Simulation summary

anatase titania, Co dopant on a Ti site, net spin 1 μB at charge 0 and 2 μB at charge -1, in a metastable form at charge -1 / DD-r2SCAN + one-dimensional multiphonon theory with HSE06 coupling (remark: the same atoms are lower as another defect; a lower electronic state was found; other routes probably dominate; depends on where the coupling is taken; such values missed their lab check badly, and real capture can be far faster) / direct nonradiative multiphonon electron capture cross section at T = 300 K, initial charge state 0 3.7e-21 cm²
rupture of the Si–N linkage upon OH⁻ attack on Si(NH2)2(OH)–NHSiH3 (a molecular model of silicon nitride) in aqueous media, 6 further explicit waters, etchant at 1 mol/L, associative path / ωB97M-V/SMD//B3LYP-D4 (remark: this method missed its lab check) / ΔE(IM3, adduct) relative to separated reactants -74.6 kJ mol⁻¹ / relative electronic energy of the H-transfer transition state TS4 (separated reactants as zero) -29.5 kJ mol⁻¹ / E_rel of intermediate 4 (adduct, electronic energy, zero at isolated reactants) -49.5 kJ mol⁻¹ / electronic energy of the fifth transition state relative to the separated reactants (Si-N breaks and H transfer) -41.3 kJ/mol / electronic energy of the product complex relative to the isolated reactants -102.7 kJ mol⁻¹
inward diffusion of O at the TiN(100) surface, 1.4 O atoms/nm², from its most stable site on the surface to that up to 2.15 Å deep / rev-vdW-DF2 + harmonic transition-state theory (remark: not checked against measurements) / log₁₀[k(200 °C)/s⁻¹] -22.1 / log₁₀[k(300 °C)/s⁻¹] -16.0 / log₁₀[k(400 °C)/s⁻¹] -11.8
monoclinic zirconium oxide (space group P21/c), C–Hf defect pair (C(O)–Hf(Zr)), charge +1, spin 1/2, on the O site with 3 Zr at a mean 2.09 Å, about C1 symmetry, nucleus: C with 1 O at 1.44 Å, 1 Zr at 2.15 Å and 1 Hf at 2.22 Å, part of the defect and with the most spin / PBEsol on HSE06 geometries / ¹³C isotropic hyperfine parameter a_iso 61.9 MHz / anisotropic ¹³C HFC A_aniso (A∥ = A_iso + 2A_aniso) 55.9 MHz / Voronoi spin population of the atom 0.638 electrons